ZrSiGe (F222) was studied in r2SCAN, where its N(E) within ~0.2 eV of E_F equals 0.320 states/eV per atom.
C15 BiAu2 was studied in TPSS, where its N(E) within ~0.2 eV of E_F equals 0.225 states/eV per atom.